When S on O's site near the interface of amorphous HfO2 on monolayer WS2 (0.7 Å into the amorphous HfO2 from interface 1, at a site bonded to 2 Hf) is calculated with HSE06+D3(BJ) (remark: one site in one model; a metastable level; not converged with the cell's size; this method missed its lab check; includes rebonding), the mass-weighted distortion ΔQ (+2/+1) is 20.4 amu^½ Å.
When one impact of a neutral 25 eV H atom on amorphous SiO₂ with 4.1 Si-CH₃ per nm² (incident along the surface normal, path 0.98 Å from H at 1.2 Å above the top and 1.54 Å from H at 1.4 Å above the top, substrate at 0 K, depths relative to the highest host atom, positive downward) is calculated with r2SCAN molecular dynamics (remark: one trajectory, not a mean; a learned potential made the glass), the distance of the incident particle from the nearest target atom 5.7 fs into the simulation is 1.47 Å, the distance of the incident particle from the nearest target atom 6.6 fs into the simulation is 1.58 Å, the distance of the incident particle from the nearest target atom 11.2 fs into the simulation is 2.00 Å, the distance of the incident particle from the nearest target atom 15.9 fs into the simulation is 1.15 Å, the distance of the incident particle from the nearest target atom 17.5 fs into the simulation is 0.97 Å and the distance of the incident particle from the nearest target atom 19.3 fs into the simulation is 0.85 Å.
We ran HSE06 hybrid DFT on Si on Zr's site next to a vacancy of O in monoclinic ZrO2 (P21/c) (charge +1, spin 1/2, on the O site with 3 Zr at a mean 2.09 Å, about C1 symmetry, nucleus: O with 4 Zr at 2.16 to 2.35 Å, 5.96 Å from the atom with the most spin) (remark: this charge is never the stable one) and found that its spin-up minus spin-down p occupation in the atom's PAW sphere is 0.005 electrons.
We ran optB86b-vdW on a bilayer of α-In2Se3-type In2S3 (fourfold side down) on α-In2Se3-type In2S3 (fourfold side up) midway between AcBbA BcCaB and AcBbA CaAbC stacking (under -4% biaxial strain, stacking listed bottom to top, anions in uppercase) (remark: not checked against measurements; a layer's own planes slip at some shifts, so it may keep its form only by symmetry) and found that its E − E(AcBbA BcCaB) is 15.29 meV per unit cell and its interlayer spacing d (between the facing atomic planes) is 3.124 Å.
We ran r2SCAN+rVV10 on the etch step (*Ge)(*Si)(*SiH)Ge(OH) + H2O(g) + H2O(g) → (*Ge)(*SiH)Ge(OH)2 + *SiH + H2O(g) (H2O breaking the Ge-Si back bond, with a second H2O as the proton's relay) on Si₀.₅Ge₀.₅(100)-(2×1):H (one H per dimer atom) (reacting Ge (pre-reaction bonds Ge–O 1.81, Ge–Si 2.40/2.48, Ge–Ge 2.45 Å), 2.40 Å bond broken, 1.22 nm² slab cell) (remark: one random arrangement of the alloy) and found that its length of the newly formed Ge–O bond in the product is 1.79 Å and its length of the newly formed Si–H bond in the product is 1.48 Å.
When a Ga atom (bonded to 5 O; 4.00 Å from the defect) at an O vacancy holding one H (charge -1; as H on metal; the missing O was bonded to 3 Ga; nearest metals Ga at 1.4 Å, Ga at 1.7 Å, Ga at 2.1 Å, Ga at 3.1 Å and Ga at 3.5 Å) in Ga₂O₃ in the amorphous phase is calculated with r2SCAN meta-GGA (remark: not checked against measurements; a learned potential made the glass; metals trap two of the electrons; without the cell's charged background, about 0.2 eV higher per unit of positive charge; with the core hole its sign may differ), the Ga 1s binding energy shift without final-state effects, relative to the Ga average in the defect-free film is -0.20 eV and the Ga 1s binding energy shift in the initial-state approximation, relative to the same atom without the defect is 0.00 eV.
We ran r2SCAN+rVV10 on a surface F atom (bonded to 3 Hf; 3.6 Å below the adsorbate-free surface's top heavy atom; one of 2 alike) beside intact adsorbed HfI4 on fluorinated (1̄11) face of monoclinic-phase HfO₂ carrying 18.3 fluorine atoms per square nanometer (coverage = 0.76/nm2) (remark: the surface is metastable, as it has a lower form; at best metastable, as a reacted form is lower; a bond of the surface opens) and found that its F-Hf bond length (min) is 2.16 Å and its longest F–Hf bond length is 2.55 Å.
When Sr+Ti co-substituted AlN in the zinc blende structure (cation site fractions: Sr 4.17%, Ti 4.17%) (zero stress, one Al₄₄Sr₂Ti₂N₄₈ special quasirandom structure (SQS)) is calculated with r2SCAN+rVV10, the average Bader charge per Al atom is 2.49 e, the average Bader charge per Ti atom is 2.03 e, the average Bader charge per Sr atom is 1.38 e and the average Bader charge per N atom is -2.42 e.
We ran B3LYP-D4/C-PCM on the O–O-preserving pathway for Ge–N cleavage by H₂O₂(aq) in a GeF₃-NHGe(OH)₃ cluster representing the oxidized surface of germanium nitride (with 3 extra explicit water molecules and 1 M etchant, via an associative route) (remark: this method missed its lab check; rough, as its top isn't a saddle) and found that its G(top) − G(bottom) at 25 °C for the two points that set the ωB97M-V barrier is 51.2 kJ mol⁻¹.
We ran r2SCAN+rVV10 on the reaction Si-O + CH3OH → Si-OCH3 + H-O of one molecule with one Si-O bond in BPSG oxide with atomic ratios B/Si = 3/14 and P/Si = 2/14 (simulation cell Si₂₈B₆P₄O₇₅) (at one 1.63 Å bond picked for a low transition state, with the attacked Si bonded to 4 O, and the leaving O to 1 P and 1 Si at an angle of 151° to the bond, at the transition state) (remark: the glass is a bond-switching model) and found that its Si(attacked)–O(leaving) distance is 2.17 Å, its d(Si–O) between the attacked atom and the O from the molecule is 1.75 Å, its d(O_molecule–H_transferred) is 1.02 Å and its distance d(O–H) between the leaving and transferred atoms is 1.50 Å.
When the Y-O pair (Y_Al–Oᵢ) in sapphire (Al₂O₃) (charge +1, spin 1/2, about C1 symmetry, nucleus: O with 4 Al at 1.86 to 2.03 Å, 2.33 Å from the atom with the most spin) is calculated with DD-PBE0 on HSE06 geometries, the isotropic ¹⁷O HFCC is -23.2 MHz, the uniaxial hyperfine constant b of the oxygen-17 nucleus (A∥ = a + 2b) is -16.2 MHz, the quadrupolar coupling constant χ of oxygen-17 is 1.89 MHz and the net unpaired spin inside the atomic Voronoi polyhedron is 0.090 electrons.
When F_O in amorphous In-Ga-Zn-O (In:Ga:Zn = 1:4:1) (O site, originally CN = 3 with r(O–Ga) = 1.81, 1.91 Å and r(O–In) = 2.12 Å, E_C − E_F = 0, w.r.t. ½F₂ and ½O₂) is calculated with HISS (remark: a learned potential made the glass; not checked against measurements; one site in one model), the E_f (q = +1) is -0.75 eV.
When polar orthorhombic (Pca21) HfO2 with Y on 6.25% of the cation sites and W on 3.12% of the cation sites (stress-free, one quasi-random Hf29Y2WO64 cell) is calculated with HSE06 on r2SCAN+rVV10 geometries (remark: not checked against measurements), the calculated band-gap energy (counting any defect levels) is 3.94 eV.
We ran PBEsol at r2SCAN's lattice on the vacancy-H pair (V_Al–Hᵢ) in zinc blende AlAs (charge 0, C3v symmetry, local vibrational mode: the 2nd highest of 2, a bend or wag of H across its bond to As, 2-fold degenerate) (remark: the ground state's spin is unsure) and found that its harmonic frequency calculated in the 64-atom host supercell with one k-point is 515 cm^-1.
We ran HSE06 hybrid DFT on the Ge-N pair (GeY–NO) in cubic Y₂O₃ (Ia3̄, cubic) (charge +3, spin 1/2, on the Y site with 6 O at a mean 2.28 Å, about C1 symmetry, nucleus: Y with 5 O at 2.16 to 2.28 Å, 3.27 Å from the atom with the most spin) (remark: the isotropic part lacks core polarization) and found that its isotropic part of the ⁸⁹Y hyperfine tensor is -0.40 MHz and its Y-89 axial HFCC b (A∥ = a_iso + 2b) is -0.33 MHz.
When the gas-phase ligand exchange Cu(P(CH3)3)(acac) + BH3 → CuH(P(CH3)3) + BH2OC(CH3)(CHC(CH3)(O)) (acac: acetylacetonate) is calculated with ωB97X-D3(BJ), the new Cu–H bond length in the first product is 1.54 Å, the first-product Mayer bond order for the newly created Cu–H bond is 0.95, the first product's Hirshfeld charge on copper is 0.06 e, the length of the new boron–oxygen bond in the second reaction product is 1.53 Å, the second-product Mayer bond order for the newly created B–O bond is 1.58 and the q_Hirshfeld(B) in product 2 is 0.06 e.
We ran r2SCAN meta-GGA on a Ru atom occupying a Ti lattice site (RuTi) in tetragonal SrTiO₃ (μ_tot(q = +2) = 2 μB, μ_tot(q = +1) = 3 μB) (remark: depends on the cell's size; may include a distortion of the host itself; from an extrapolated curve; such values missed their lab check) and found that its reorganisation energy λ for q = +2, starting at the q = +1 equilibrium geometry is 0.63 eV and its S_HR in charge state +2, from the geometry of charge state +1 is 12.
When an O atom (bonded to 3 In and 1 Ga at 1.88 to 2.35 Å) in amorphous oxide of In and Ga in the atomic ratio 1:1 (quenched sample no. 6, free of defects) is calculated with LAK on r2SCAN geometries (remark: such values missed their lab check; a learned potential made the glass), the C_Q(¹⁷O) is 2.38 MHz.
When the etch step (*C)2CH2 + H(g) → (*C)CH3 + *C• (H• breaking the C-C back bond; once the site has reacted with 1 H2) on diamond(111):H, one H on each outermost C (0.88 nm² supercell) is calculated with transition-state theory on RPBE//r2SCAN+rVV10 (remark: r2SCAN+rVV10 missed its lab check on barriers; semilocal DFT tends to lower or remove radicals' barriers), the log10 of the pseudo-first-order rate constant in s⁻¹ per free site, from the gas at 1 Torr and 25 °C is -12.3, the log10 of the pseudo-first-order rate constant in s⁻¹ per free site, from the gas at 1 Torr and 250 °C is -4.9 and the log10 of the pseudo-first-order rate constant in s⁻¹ per free site, from the gas at 1 Torr and 600 °C is -0.9.
We ran LAK on r2SCAN geometries on an In atom (bonded to 5 O; 2.38 Å from the defect) at an O vacancy (charge +2; the missing O was bonded to 4 In and 1 Zn; nearest metals In at 2.3 Å, In at 2.3 Å, Zn at 2.4 Å, In at 2.4 Å and In at 2.5 Å) in amorphous oxide of In and Zn in the atomic ratio 2:1 (remark: such values missed their lab check, which had only other elements; a learned potential made the glass) and found that its C_Q (e²qQ/h) of ¹¹⁵In is 205 MHz.
When an extra La atom in hydrogenated amorphous silicon carbonitride (SiCN:H) with 21% H (mean over cells' lowest sites) is calculated with r2SCAN+rVV10 on r2SCAN geometries (remark: not checked against measurements; the glass is a bond-switching model; the guest binds to a flaw of the glass in some cells; inside a band), the trap level E_t − E_v (+3/+1) is -0.09 eV.
When the reaction Mo((CH3)3CN)2(N(CH3)2)2* → Mo(CH3C(CH2)(CH3)N)((CH3)3CN)(N(CH3)2)2* + H* on Si-terminated tetragonal MoSi2(112) precovered with 2.4 N(CH3)2 per nm² (supercell area of 1.65 nm²) is calculated with harmonic transition-state theory on RPBE//rev-vdW-DF2 (remark: the layer rearranges into a higher form than its reference, and a lower one may exist; may be too fast, as any rise to the separated fragments isn't counted; the reactant is unbound in this method, so this means little), the lg(k_fwd/s⁻¹) at 200 °C is -9.0, the lg(k_fwd/s⁻¹) at 300 °C is -5.3 and the lg(k_fwd/s⁻¹) at 400 °C is -2.8.
When interstitial Au in InAlP2 (P-4m2) is calculated with DD-RSH-CAM, the d_min(Au–P), q = +1 is 2.36 Å, the d_min(Au–P), q = 0 is 2.30 Å and the d_min(Au–P), q = -1 is 2.30 Å.
When an unsupported 6-cation-layer (111) slab cleaved from ferroelectric o-HfO₂ (Pca21) (polar axis c, with 1 × (OH⁻ added on the positive face and H⁺ added on the negative face), doped with 1 Al for Hf and 1 interstitial H per 45 Å² cell, dopants in the outermost cation layer at the polarization's positive face) is calculated with r2SCAN+rVV10 (remark: not checked against measurements; sensitive to the arrangement of H; the k-mesh can miss a band edge), the IP of the P+ surface is 6.88 eV, the ionization potential of the negatively polarized surface is 6.18 eV, the electron affinity of the positive polar surface is 2.27 eV, the P− surface electron affinity is 1.57 eV and the calculated band-gap energy (counting any surface states) is 4.62 eV.
When interstitial H in WSi2 (I4/mmm) (under 1 bar of H2, if no compound forms) is calculated with PBEsol on rescaled r2SCAN geometries (remark: not checked against measurements), the log10 of the hydrogen solubility (atoms per host atom) at 100 °C is -20.2, the log10 of the hydrogen solubility (atoms per host atom) at 400 °C is -12.7 and the log10 of the hydrogen solubility (atoms per host atom) at 800 °C is -9.3.
We ran r2SCAN meta-GGA on a Hf atom occupying a Zn lattice site (HfZn) in cubic ordered Mg₀.₂₅Zn₀.₇₅Se (P4̄3m, cubic) (alloy with an ordered atomic arrangement) and found that its d_min(Hf–Se), q = 0 is 2.54 Å and its off-center distance of the Hf dopant, charge state 0 is 0.42 Å.
When one Ar atom in amorphous GeO2 (at one cell's bottleneck, in a ring of 7 Ge and 7 O atoms, centred 1.51 Å from the nearest atom of the undisturbed glass, closest contact Ar to O 2.69 Å, at the transition state) is calculated with r2SCAN+rVV10 (remark: a learned potential made the glass), the highest harmonic eigenfrequency of the guest with the glass immobilised is 230 cm^-1 and the harmonic vibrational frequency of the guest's 2nd highest mode with the glass atoms frozen is 140 cm^-1.
We ran LAK on r2SCAN geometries on an O atom (neighbours Zn at 1.92 Å (which has 3 O), Zn at 1.93 Å (4 O), Zn at 1.95 Å (4 O), Zn at 2.08 Å (5 O); 3.52 Å from the defect) at an O vacancy holding one H (charge 0; as H on metal; the missing O was bonded to 1 Ga and 3 Zn; nearest metals Zn at 1.7 Å, Zn at 2.0 Å, Zn at 2.1 Å, Ga at 2.2 Å and Zn at 3.3 Å) in amorphous oxide of Ga and Zn in the atomic ratio 1:2 (remark: not checked against measurements; a learned potential made the glass; this form is never the stable one in HSE06) and found that its ¹⁷O isotropic hyperfine coupling constant is -50.6 MHz, its principal ¹⁷O HFCC (smallest in magnitude) is -41.6 MHz, its ¹⁷O hyperfine coupling A_yy (intermediate-magnitude principal value) is -41.6 MHz and its largest-magnitude principal component of the oxygen-17 hyperfine interaction is -68.7 MHz.
When a gallium dangling bond back-bonded to three nitrogen atoms near the interface of SiO₂ on polar Al₀.₂₅Ga₀.₇₅N faces (0.6 Å into the Al0.25Ga0.75N from interface 1, the metal face, (0001), of Al0.25Ga0.75N against SiO2, total charge 0, reaction: among the atoms of Ga-H + H′2, a step that breaks Ga-H and H-H and forms Ga-O and H-H) is calculated with HSE06 hybrid DFT (remark: one path at one site in one model; a more direct path may be much lower; the H2 is bound to the site; not checked against measurements), the activation barrier in the forward direction is 0.64 eV.
When the prereaction complex for the ligand exchange HfH₂F₂(g) + AlH₃(g) → HfH₃F(g) + AlH₂F(g) (multiplicity: singlet) is calculated with PW6B95-D3(BJ)//ωB97X-D3(BJ) (remark: not checked against measurements), the H_rel (298 K, separated reactants as zero) is -163.2 kJ mol⁻¹.
When the amorphous phase of Ru₃₀W₄₅C₂₅ (simulated melt quench, clamped nuclei) is calculated with LDA + Kubo-Greenwood on PBEsol geometries (remark: the same calculation in r2SCAN missed its lab check on glasses; a learned potential made the glass), the residual resistivity is 149 micro-ohm cm.
When the second transition state in the aqueous cleavage of the Ge-Ge bond of Ge(GeH3)2(OH)-GeH3 (a cluster model of germanium) by HF2⁻ with NH4⁺ (3 further explicit waters, etchant at 1 mol/L, its parts already together, direct path with no adduct; at this point: 2 H transfers) is calculated with B3LYP-D4/C-PCM, the r(Ge–Ge_leaving) is 4.207 Å and the unsigned wavenumber of the imaginary mode is 488 cm^-1.